With r²SCAN + spin-orbit coupling, we obtain for Pt₂LaB₂C (space group I4/mmm) (r2SCAN-optimized geometry) an a-axis ρ₀λ figure of merit in the constant-mean-free-path approximation of 14.1 ×10⁻¹⁶ Ω m², a product of bulk resistivity and electron mean free path for current along c, with constant mean free path of 16.8 ×10⁻¹⁶ Ω m² and a resistivity × mean free path (constant MFP, based on direction-averaged conductivity) of 14.9 ×10⁻¹⁶ Ω m². Calculations on CH₃O transfer from adsorbed Al(CH₃CH(CH₂)CH₃)(CH₃O) to the Al-terminated Al₃Ta(110) surface leaving adsorbed Al(CH₃CH(CH₂)CH₃) with harmonic transition-state theory on r²SCAN+rVV10//rev-vdW-DF2 (remark: the same calculation in rev-vdW-DF2 missed its lab check on barriers) yield a base-10 logarithm of the forward reaction rate constant in s⁻¹ at 200 °C of 2.7, a base-10 logarithm of the forward reaction rate constant in s⁻¹ at 300 °C of 4.3, a base-10 logarithm of the forward reaction rate constant in s⁻¹ at 400 °C of 5.5 and a lg(k_rev/s⁻¹) at 300 °C, site-normalised, unit coverages of 10.3. Calculations on Al migration by the vacancy mechanism in RuAl (space group Pm-3m) (self-diffusion) with r2SCAN meta-GGA (remark: not checked against measurements; a structure wasn't relaxed in its final electronic state; activation energies built on it missed their lab check) yield a migration barrier in all three dimensions of 3.33 eV. Calculations on the aqueous cleavage of the Zn-O bond of Zn(OH)(H2O)2-OZn(OH)(H2O)2 (a cluster model of an oxide of In, Ga, Zn or Sn, such as IGZO or ITO) by oxalic acid (3 additional explicit waters, etchant concentration 1 mol/L, via initial coordination of the entering group to the metal) with ωB97M-V/SMD//B3LYP-D4 (remark: this method missed its lab check; the change with temperature is unreliable; the metal has fewer neighbors than in many solids, so may react far more easily than its film; the metal may hold too few waters; ωB97M-V's barriers on metals are below measured ones; forms with a further bridge, which can be much lower, were left out) yield a largest free energy barrier at 80 °C measured from the reactants or any preceding minimum of 29.4 kJ mol⁻¹ and a log10 of the per-bond transition state theory rate in s⁻¹ at 80 °C in 1 M etchant of 8.5. Calculations on the reaction CH3* + H* → CH4(g) (recombinative desorption) at two neighbouring top atoms (Si-CH3 and Si-H) on otherwise H-covered Si(111) (1.15 nm² cell) with r²SCAN+rVV10 (remark: a state with two lone dangling bonds may have a lower, spin-polarized form; its k-points omit Γ, so the gap may be too wide) yield a highest occupied orbital energy E_HOMO of the reacted slab (vacuum level at zero, any gaseous product desorbed) of -5.03 eV and a lowest unoccupied eigenvalue of the final-state slab (E_vac = 0, any gas-phase product removed) of -3.98 eV. Calculations on the Cu⁻ + CO channel in DEA to Cu(CO) in the gas phase with CCSD(T)//ωB97X-D3(BJ) (remark: not checked against measurements) yield a minimum energy thermochemically required for the reaction at 0 K of -0.81 eV. With one-shot HSE06 on r²SCAN+rVV10 orbitals and geometries, we obtain for an unsupported 8-cation-layer HfO₂ (100) slab cleaved from the tetragonal P42/nmc phase (2 oxygen per 37 Å² of each face exchanged for 2 fluorine apiece, indices for lattice parameters 3.6, 3.6 and 5.2 Å) (remark: not checked against measurements) a total energy of the corresponding bulk phase relative to the bulk m-phase (P21/c) of 155.5 meV per cation. Calculations on surface decomposition of SiBr₃I* to SiBr₂I* + Br* on the Si termination of tetragonal-phase MoSi₂(112) with harmonic transition-state theory on optB88-vdW//rev-vdW-DF2 (remark: the same calculation in rev-vdW-DF2 missed its lab check on barriers) yield a lg(k_rev/s⁻¹) at 300 °C, site-normalised, unit coverages of 1.5 and a log10 of the reactive sticking coefficient at 300 °C of 0.0. Calculations on the reaction Ru(EtCp)2 → C14H17Ru* + H* (dissociative adsorption) on uncovered Ir(111) surface (1.02 nm² surface cell) with RPBE//r²SCAN+rVV10 (remark: r2SCAN+rVV10 missed its lab check on barriers; a lower path may exist; other bonds change too) yield an activation energy relative to the initial point of the path of 0.91 eV, an E_TS relative to separated reactants of 2.02 eV, a barrier for the reverse reaction of 0.50 eV and an E_a,overall (largest energy increase from any state to a later one) of 2.02 eV. Calculations on an O atom (in OH; bonded to H, and to 2 Cu of the surface) of reacted H2O2 (split into 2 × OH (on Cu)) on Cu(111) (clean surface) (adsorbed at a surface density of 1.14 × 10¹⁴ per cm²) with r²SCAN+rVV10 (remark: other products may be lower) yield a length of the O–H bond of 0.96 angstrom, a shortest O(adsorbate)–Cu(surface) bond length of 1.97 angstrom, a distance from O to the farthest surface Cu atom bonded to it of 1.98 angstrom and a height z (z = 0 at the top heavy atom of the adsorbate-free surface) of 1.5 angstrom. With ωB97M-V/C-PCM//B3LYP-D4, we obtain for the aqueous cleavage of the Si-N bond of Si(NHSiH3)2(OH)-NHSiH3 (a cluster model of silicon nitride) by water (3 further explicit waters, in pure water, direct path with no adduct) (remark: this method missed its lab check; ωB97M-V's Si-N barriers are far below those from measured etch rates) a largest free energy barrier at 25 °C measured from the reactants or any preceding minimum of 106.6 kJ mol⁻¹ and a log10 of the Eyring rate constant per bond (s⁻¹) in pure water at 25 °C of -5.9. With optB88-vdW//rev-vdW-DF2, we obtain for Hacac adsorbed on Al/Co-terminated CoAl(110) (Hacac: acetylacetone (enol)) (remark: the same calculation in rev-vdW-DF2 missed its lab check) an E_ads (negative if bound) of -1.50 eV and an E_form (ref. CH₄(g), H₂O(g), H₂(g)) of 3.72 eV. With PBE0-D3(BJ), we obtain for the gas-phase reaction Co(MeCp)(C2H4)2 + NH3 → Co(NH2)(C2H4)2 + MeCpH (remark: not checked against measurements; the products need a change of spin; the barrier from the reactants' complex may be much higher) a H_TS − ΣH(separated reactants) at 298 K, one step of 164.9 kJ mol⁻¹ and an entropy of the transition state relative to the separated reactants at 298 K and 1 bar, single step of -122 J/(mol K). With RPBE ΔSCF on r²SCAN+rVV10 geometries, we obtain for a surface Ru atom (bonded to 9 Ru, and to Cl of the adsorbate; level with the adsorbate-free surface's top heavy atom; one of 3 alike) beside reacted ClF3 (split into Cl (on Ru) and 3 × F (on Ru)) on bare Ru(0001) (coverage 0.99 per nm²) (remark: its lab check passed, but had no case like this; other products may be lower) a Ru 3d5/2 core-level binding energy relative to E_F (calibrated against one experimental peak) of 279.75 eV and an E_B(Ru 3d5/2) − E_B(substrate Ru 3d5/2) of -0.24 eV. Calculations on the product complex of the gas-phase reaction Si(CH3)2(N(CH3)2)2 + Si(NH2)4 → Si(CH3)2(NH2)(N(CH3)2) + Si(NH2)3(N(CH3)2) (singlet; second reactant: a molecular model of an amino group; surface modeled: silicon nitride) with ωB97X-D3(BJ) yield a silicon–nitrogen distance of the longer bond formed during the reaction of 1.73 angstrom and a Mayer bond order (MBO) of the longer Si–N bond made in the reaction of 1.02. With r2SCAN meta-GGA, we obtain for B3-type GaN with Sb at 8.33% cation-site occupancy (stress-free, Ga₄₄Sb₄N₄₈ SQS supercell, one configuration) (remark: not checked against measurements) a total energy relative to the wurtzite structure of 18.0 meV per formula unit. With r2SCAN meta-GGA, we obtain for Cu solute in ScAl₃ (space group Pm-3m) (rich conditions defined by equilibrium with the elemental solids or by vacancy formation energies falling to zero, other intermetallic or compound phases disregarded) (remark: this method missed its lab check) an activation energy for Al-vacancy-mediated diffusion at equilibrium under Al-rich conditions, referenced to the most stable site of 2.74 eV and a Sc-rich equilibrium activation enthalpy of diffusion via V_Al, with its most stable site as the zero of energy of 2.08 eV. With r²SCAN + spin-orbit coupling + Boltzmann transport with a constant mean free path, we obtain for RhNbP (space group Pnma) (r²SCAN geometry, b < a < c setting) (remark: not checked against measurements) an orbital contribution to the transverse MR ratio (3-axis avg., B·λ = 100 T·nm) of 3.2 %, an orbital contribution to the transverse MR ratio (3-axis avg., B·λ = 1000 T·nm) of 69 %, a longitudinal orbital MR (three-axis average, field × mean free path = 100 T nm) of 1.4 % and a longitudinal orbital MR (three-axis average, field × mean free path = 1000 T nm) of 27 %. With ωB97M-V//ωB97X-D3(BJ), we obtain for SiHCl₃ + SiH₄ → SiH₃SiHCl₂ + HCl (silylation, gas phase) (remark: not checked against measurements) an enthalpy change from reactants to products at 298 K of 101.0 kJ mol⁻¹, a Gibbs free energy change for the reaction at 100 °C and 1 bar of 93.5 kJ mol⁻¹, a Gibbs free energy change for the reaction at 200 °C and 1 bar of 91.6 kJ mol⁻¹, a Gibbs free energy change for the reaction at 300 °C and 1 bar of 89.5 kJ mol⁻¹ and a Gibbs free energy change for the reaction at 400 °C and 1 bar of 87.3 kJ mol⁻¹. Calculations on an In atom (bonded to 5 O; to 6 O without the defect; 2.83 Å from the defect) at an O vacancy (charge 0; the missing O was bonded to 3 In and 1 Ga; nearest metals Ga at 1.5 Å, In at 1.8 Å, In at 2.3 Å, In at 2.8 Å and In at 3.8 Å) in amorphous In-Ga-Zn-O (In:Ga:Zn = 4:1:1) with HSE06 on r²SCAN geometries (remark: such values missed their lab check, which had only other elements; a learned potential made the glass) yield a ¹¹⁵In quadrupolar coupling constant C_Q of 161 MHz. Calculations on wurtzite AlN with Ca on 4.17% of the cation sites and Ti on 4.17% of the cation sites (stress-free, one quasi-random Al44Ca2Ti2N48 cell, single domain) with r2SCAN meta-GGA (remark: not checked against measurements) yield a stiffness tensor element c11 of 371 GPa, a stiffness tensor element c12 of 138 GPa, a stiffness tensor element c13 of 112 GPa, a stiffness tensor element c33 of 335 GPa and a stiffness tensor element c44 of 113 GPa. Calculations on the Al_Zr defect in monoclinic ZrO₂ (space group P2₁/c) (charge 0, spin 1/2, about C1 symmetry, nucleus: Zr with 7 O at 2.03 to 2.34 Å, 2.34 Å from the atom with the most spin) with DD-PBE0 on HSE06 geometries (remark: a lower, rearranged state exists) yield a ⁹¹Zr nuclear quadrupole coupling constant (NQCC) of -35.4 MHz and a net spin within the atom's Voronoi cell of -0.010 electrons. With optB88-vdW//rev-vdW-DF2, we obtain for the C(ads) layer on Si/Ti-terminated TiSi₂(131) (C54 structure with a < b < c) (surface cell area 1.11 nm²) (remark: not checked against measurements; the surface itself rearranges; lies above a mixture of thinner and denser layers in rev-vdW-DF2; may be far too high, as forms that rebuild the surface were set aside) an average formation energy per adsorbate at a coverage of 9.0 nm⁻², relative to gas-phase CH₄ and H₂ of 1.87 eV. Calculations on the etch step (*O)3Si(OH) + HF(g) + MeOH(g) → (*O)3SiF + CH3OH(g) + H2O(g) (HF replacing OH, with MeOH as the proton's relay) on amorphous SiO₂ surface bearing 4.1 OH per square nanometre (starting geometry around one Si atom: Si-O bonds of 1.59, 1.61, 1.64 and 1.65 Å, in a cell of 1.45 nm²) with HSE06-D3(BJ)//r²SCAN+rVV10 (remark: not checked against measurements; a better way to the gas may need less; one patch of a glass that a learned potential made; one site of one small amorphous model; the surface is metastable, as it has a lower form) yield a total desorption energy of both gaseous products of 0.83 eV.